orthorhombic Ga₃AlP₃N in Pmm2
functional: LDA
density of states within about 0.2 eV of the Fermi energy: 0.015 states/eV per atom

tetragonal Hf-Au-Cu compound HfAu₂Cu in P4/mmm
functional: r2SCAN
density of states within about 0.2 eV of the Fermi energy: 0.609 states/eV per atom
⟨vF⟩: 4.733 10⁵ m/s

tetragonal Zn₄SnSb (zinc tin antimonide) in P4/mmm
functional: HSE06
remark: doubtful
density of states within about 0.2 eV of the Fermi energy: 0.247 states/eV per atom

orthorhombic Au-Li-Ag compound Au₆LiAg in Cmmm, +1.5% uniaxial strain along [010], other dimensions held
functional: r2SCAN
density of states within about 0.2 eV of the Fermi energy: 0.275 states/eV per atom
strain energy: 1.824 meV/atom
axial stress under uniaxial loading (tensile positive): 2.140 GPa

tetragonal Sm-Zn-Al compound Sm₂ZnAl in P4/mmm, on the lattice of Sm2ZnIn
functional: r2SCAN
density of states within about 0.2 eV of the Fermi energy: 2.536 states/eV per atom
⟨vF⟩: 1.100 10⁵ m/s
spin polarization around the Fermi energy: 75.61 %
maximum atom-resolved spin moment: 5.739 Bohr magnetons

Bi3InO in Pm-3m
functional: TPSS
density of states within about 0.2 eV of the Fermi energy: 0.718 states/eV per atom

rhombohedral CdSc₂O (cadmium scandium oxide) in R3m
functional: HSE06
density of states within about 0.2 eV of the Fermi energy: 0.470 states/eV per atom
⟨vF⟩: 3.906 10⁵ m/s

Sc3Pd2Zn3 in P-62m
functional: r2SCAN
density of states within about 0.2 eV of the Fermi energy: 0.593 states/eV per atom

tetragonal YAu₂Si₂ (yttrium gold silicide) in I4/mmm
functional: PBEsol
density of states within about 0.2 eV of the Fermi energy: 0.236 states/eV per atom
modulus of rigidity (Hill average): 49.20 GPa
aggregate Young's modulus Y (VRH): 131.2 GPa
second-order elastic constant C11: 188.9 GPa
second-order elastic constant C12: 74.34 GPa
second-order elastic constant C13: 115.2 GPa

hexagonal Zn-Pd-Ga-Al compound Zn₄Pd₂GaAl in P6̄m2
functional: r2SCAN-L
density of states within about 0.2 eV of the Fermi energy: 0.235 states/eV per atom

hexagonal WV₃C₄ (tungsten vanadium carbide) in P6̄m2
functional: r2SCAN
density of states within about 0.2 eV of the Fermi energy: 0.786 states/eV per atom

trigonal HfMoS₃Te in P3m1, +1.6% biaxial strain in the (0001) plane
functional: HSE06
density of states within about 0.2 eV of the Fermi energy: 0.240 states/eV per atom

trigonal In-Au-Ni-Sn compound InAuNiSn in P3m1, -0.75% biaxial strain in the (11-20) plane
functional: HSE06
density of states within about 0.2 eV of the Fermi energy: 0.384 states/eV per atom
⟨vF⟩: 9.972 10⁵ m/s
average in-plane stress (σxx + σyy)/2 (tensile > 0): -1.268 GPa

tetragonal Ta-Pd-Zn compound Ta₃Pd₂Zn in P4mm, on the lattice of Zr3Pd2Zn
functional: PBEsol
density of states within about 0.2 eV of the Fermi energy: 0.769 states/eV per atom
direction-averaged Drude plasma frequency: 3.539 eV
Drude ħω_p (ab-plane component): 4.082 eV
free-carrier plasma energy in the c direction: 2.058 eV
ρ0λ averaged over transport directions: 15.43 10⁻¹⁶ Ω m²
resistivity–mean free path product in the basal plane: 11.54 10⁻¹⁶ Ω m²

orthorhombic Hf₂NbTiN₄ (hafnium niobium titanium nitride) in Pmm2
functional: PBEsol
density of states within about 0.2 eV of the Fermi energy: 0.351 states/eV per atom
modulus of rigidity (Hill average): 165.3 GPa
aggregate Young's modulus Y (VRH): 416.8 GPa
ν (Hill average): 0.261
speed of sound (longitudinal, polycrystalline): 6.900 km s⁻¹
vt (polycrystal): 3.926 km s⁻¹

Fe7Ga in I4/mmm
functional: r2SCAN+rVV10
density of states within about 0.2 eV of the Fermi energy: 0.496 states/eV per atom
spin polarization around the Fermi energy: -37.43 %
maximum atom-resolved spin moment: 2.698 Bohr magnetons

rhombohedral Pt₂Ge₃S₂Se₃ in R3m, at 0.5 GPa
functional: PBEsol
density of states within about 0.2 eV of the Fermi energy: 0.399 states/eV per atom

tetragonal Co-Ni-Hg compound CoNiHg₂ in P4/mmm
functional: LDA
remark: not the ground state; doubtful: it relaxed to a cell whose proportions differ from the given one's by over 8%
density of states within about 0.2 eV of the Fermi energy: 0.792 states/eV per atom
⟨vF⟩: 2.830 10⁵ m/s
maximum atom-resolved spin moment: 0.000 Bohr magnetons

hexagonal Ta-Ni-Cu compound TaNiCu in P6̄m2
functional: LDA
density of states within about 0.2 eV of the Fermi energy: 0.648 states/eV per atom
⟨vF⟩: 4.604 10⁵ m/s

tetragonal Ta₂Mo₂GeSi in P4mm
functional: AM05
density of states within about 0.2 eV of the Fermi energy: 0.731 states/eV per atom

MgRh2NiC in P4/mmm, -2.4% biaxial strain in the (110) plane
functional: LAK
density of states within about 0.2 eV of the Fermi energy: 0.229 states/eV per atom

WTiSi2 in P4mm
functional: r2SCAN
density of states within about 0.2 eV of the Fermi energy: 0.427 states/eV per atom
⟨vF⟩: 5.720 10⁵ m/s
direction-averaged Drude plasma frequency: 5.371 eV
Drude ħω_p (ab-plane component): 5.992 eV
free-carrier plasma energy in the c direction: 3.838 eV
ρ0λ averaged over transport directions: 10.99 10⁻¹⁶ Ω m²

rhombohedral SrPtF (strontium platinum fluoride) in R3̄m, on the lattice of BaPtF
functional: PBEsol
density of states within about 0.2 eV of the Fermi energy: 0.394 states/eV per atom

CoPt3 in Pm-3m, +1.5% biaxial strain in the (001) plane
functional: r2SCAN
density of states within about 0.2 eV of the Fermi energy: 0.802 states/eV per atom
⟨vF⟩: 4.107 10⁵ m/s
spin polarization around the Fermi energy: -11.91 %
maximum atom-resolved spin moment: 2.296 Bohr magnetons
strain energy: 6.006 meV/atom
average in-plane stress (σxx + σyy)/2 (tensile > 0): 4.257 GPa
measured: unstrained CoPt3 (Cu3Au type, Pm-3m): ordered moment = 1.64 μB (for Co, atomically ordered)

rhombohedral NbInO₂ (niobium indium oxide) in R3̄m, on the lattice of VInO2
functional: r2SCAN
density of states within about 0.2 eV of the Fermi energy: 0.460 states/eV per atom
⟨vF⟩: 3.667 10⁵ m/s

hexagonal Y-Au-Sn compound YAuSn in P6₃mc
functional: HSE06
density of states within about 0.2 eV of the Fermi energy: 0.130 states/eV per atom

tetragonal CaIr₂SiGe in I4mm
functional: HSE12s
density of states within about 0.2 eV of the Fermi energy: 0.211 states/eV per atom

L21 HfCu₂Al
functional: r2SCAN+SOC
density of states within about 0.2 eV of the Fermi energy: 0.282 states/eV per atom
⟨vF⟩: 8.154 10⁵ m/s

hexagonal Ti₄C₂SbTe in P6̄m2, on the lattice of Hf4C2SbTe
functional: MS2
density of states within about 0.2 eV of the Fermi energy: 0.616 states/eV per atom

cubic Ti-W-Cr compound TiWCr₂ in Fm3̄m
functional: LAK
density of states within about 0.2 eV of the Fermi energy: 1.095 states/eV per atom
⟨vF⟩: 3.937 10⁵ m/s

hexagonal ordered TaAs₀.₄P₀.₆ in P6̄m2
functional: r2SCAN+SOC
density of states within about 0.2 eV of the Fermi energy: 0.128 states/eV per atom

tetragonal Mg-Cu-Al compound MgCu₂Al₃ in P4/mmm
functional: TM
density of states within about 0.2 eV of the Fermi energy: 0.303 states/eV per atom